Simulation summary

Within DD-PBE0, the F_O defect in amorphous InGaZnO₄ with a low mass density of 4.75 g cm⁻³ (Fermi level at the conduction band minimum, against ½F2 and ½O2) (remark: a learned potential made the glass; not checked against measurements; some of its traps are shallow in r2SCAN, and may ionise in a larger cell) is found to have a standard deviation over sites of the formation energy (charge -1) of 0.53 eV.